DFT results

MgHgS2 (R3m, #160), Mg_Hg^0, 28-atom cell, from the pure elements
functional: PBE
formation energy: -2.6 eV

TiPN3 (Amm2, #38), vanadium atom occupying a titanium lattice site, 1 in 6
functional: mBJ
total magnetization of the cell: 1 Bohr magnetons
maximum site-projected spin moment: 0.809 Bohr magnetons

thorium orthogermanate(110) slab (I41/amd, #141), 12.8 Å film
functional: PBEsol
surface energy σ: 1.1 J/m²

TiNbInC (P-6m2, #187)
functional: PBE
E_f: -0.6 eV per atom

AuCuSn2(11-20) slab (P-3m1, #164), 8.5 Å film
functional: PBE
density of states N(E) averaged over approximately EF ± 0.2 eV: 0.457 states/eV per atom

indium gallium zinc oxide (R3m, #160)
functional: r2SCAN
calculated largest spacing between adjacent energy levels near the Fermi level: 1.764 eV
calculated E_LUMO − E_HOMO: 1.764 eV
expt.: InGaZnO4 (phase not stated): band gap 3.4 eV

CuAgIn2S4 (P-4m2, #115), V_In^0, 32-atom cell, from the pure elements
functional: r2SCAN+D3(BJ)-ATM
formation energy: 3.9 eV

layered hexagonal aluminium nitride(10-10) slab, 5.7 Å film
functional: PBE+D3(BJ)
remark: doubtful: it includes the strain energy of another functional's geometry
surface energy σ: 2.3 J/m²

4H-SnS2 (P63mc), sheet, 3 layers
functional: HSE06@PBE
valence band maximum below the vacuum level: 7.3 eV
expt.: SnS2 (P-3m1): ionisation energy 6.54 eV

zirconium disilicide(110) slab (Fddd, #70), 4.4 Å film
functional: PBE
calculated E_gap: 0.0 eV
expt.: bulk ZrSi2 (phase not stated): band gap 0 eV (metallic, no gap)

alpha-trisilicon tetranitride, Bi_Si (site 1 of 2), 1 in 12
functional: PBEsol
total magnetization of the cell: 1 Bohr magnetons
maximum site-projected spin moment: 0.292 Bohr magnetons

Hf5Zr (P-6m2), (11-20) surface, 9.5 Å film
functional: PBEsol
average nearest-neighbor distance: 2.996 Å
film thickness t from the outermost nuclear positions: 7.715 Å
minimum nearest-neighbour distance: 2.970 Å